First-principles data

Task: estimate the DFT (PBEsol) result for the (110) facet of ordered Hf0.5Ti1.5Pd [P4mm, #99] (6.6 Å film).
Answer: work function 4.04 eV

Task: estimate the optB86b-vdW result for the (11-20) surface of Ru3Ni [P-6m2] (4.0 Å film).
Answer: work function 4.66 eV

Q: What does r2SCAN meta-GGA give for a (100)-oriented film of Nb8V2Mo (about 8 Å thick (on the ordered crystal's own axes), with W for the outermost V)?
A: The work function is 4.13 eV.

Q: What does BEEF-vdW give for a (001)-oriented film of ordered Ba0.5Sr0.5 (about 10 Å thick)?
A: The work function is 2.60 eV.

Q: What does r2SCAN meta-GGA give for the (010) facet of Hf5Zn [Cmmm, #65] (19.4 Å film)?
A: The work function is 3.87 eV.

Q: What does r2SCAN meta-GGA give for the (110) facet of VFe2Pt3 [P4/mmm, #123] (7.6 Å film) (remark: doubtful)?
A: The work function is 4.81 eV.

Q: What does r2SCAN meta-GGA give for the (0001) facet of RhPd3As8 [R-3, #148] (6.9 Å film) (remark: doubtful: the cells may differ in a second way, such as a distortion that only some of them made, so their differences needn't come from the stated change)?
A: The work function is 4.89 eV.

Task: estimate the HSEsol result for the (110) facet of V3Rh2Pt [P4/mmm, #123] (3.8 Å film).
Answer: work function 4.71 eV

Q: What does HSE06 hybrid DFT give for a (010)-oriented film of Mg3Ga2Al (about 7 Å thick ({001} on the underlying tetragonal axes), with Cd for the outermost Mg) (remark: doubtful)?
A: The work function is 4.12 eV.

Task: estimate the DFT (PBEsol) result for the (100) facet of WV2IrO8 [Imm2, #44] (9.8 Å film).
Answer: work function 5.18 eV

Q: What does DFT (PBEsol) give for a (110)-oriented film of TiPt2Al (about 8 Å thick, with In for the outermost Al)?
A: The work function is 4.46 eV.

Q: What does r2SCAN meta-GGA give for the (10-10) surface of Fe2Co [P-3m1] (10.3 Å film)?
A: The work function is 4.34 eV.

Task: estimate the r2SCAN meta-GGA result for the (110) surface of HfAgCuIn [F-43m] (6.9 Å film).
Answer: work function 4.51 eV

Task: estimate the vdW-DF-cx result for the (11-20) facet of Ni2Au3CuSn6 [P-31m, #162] (7.2 Å film).
Answer: work function 4.26 eV

Q: What does optB88-vdW give for the (11-20) facet of Nb4GaC2P [P-6m2, #187] (4.8 Å film)?
A: The work function is 3.81 eV.

Task: estimate the BEEF-vdW result for the (010) facet of Sr2PdAuIn4 [Amm2, #38] (11.4 Å film).
Answer: work function 3.73 eV